DFT results

crystal; system; functional; remark; result
distorted cubic TaN(100) without adsorbates; "surface Ta atom (bonded to 5 N, and to N of the adsorbate; 0.5 Å below the adsorbate-free surface's top heavy atom; one of 3 alike) beside intact adsorbed benzotriazole, surface coverage 0.65 nm⁻²"; PBEsol ΔSCF on r²SCAN+rVV10 geometries; "its lab check passed, but had no case like this; the thin slab distorts; the surface is metastable, as it has a lower form; the slab is probably too thin, so it may be 0.4 eV off"; tantalum 4f7/2 core-electron binding energy shift (ΔCEBE) from the same level in the substrate -0.16 eV
hydroxylated wurtzite ZnO(10-10), with 3.0 terminal OH, 3.0 bridging OH and 3.0 H2O per nm²; "Ta atom (in C8H24N4Ta; bonded to 4 N, and to O of the surface) of the adsorbed product of the step O-H* + Ta(NMe2)5 → O-Ta(NMe2)4* + HNMe2, coverage 0.75 per nm²"; r²SCAN ΔSCF on r²SCAN+rVV10 geometries; "not checked against measurements; the product may have lower forms; less sure for a transition metal in a compound"; "core-level shift ΔEB of Ta 4f7/2 referenced to Ta bonded to 5 N in isolated PDMAT molecules -0.37 eV; initial-state part of the Ta 4f7/2 shift (relative to Ta bonded to 5 N in gaseous Ta(NMe2)5) 0.30 eV; final-state (screening) part of the Ta 4f7/2 shift (relative to Ta bonded to 5 N in gaseous Ta(NMe2)5) -0.67 eV"
amorphous Ta2O5 with 4.7 OH per nm²; "surface Ta atom (bonded to 6 O; 3.8 Å below the adsorbate-free surface's top heavy atom) beside intact adsorbed MoO2Cl2, coverage 0.79 per nm²"; r²SCAN ΔSCF on r²SCAN+rVV10 geometries; "its lab check passed, but had no case like this; one small patch, and a learned potential made the glass; the surface is metastable, as it has a lower form; less sure for a transition metal in a compound"; "tantalum 4f7/2 core-electron binding energy shift (ΔCEBE) from the same level in the substrate -0.11 eV; initial-state contribution to the substrate-referenced tantalum 4f7/2 binding-energy shift -0.17 eV; final-state contribution to the Ta 4f7/2 core-level shift relative to the substrate peak 0.06 eV"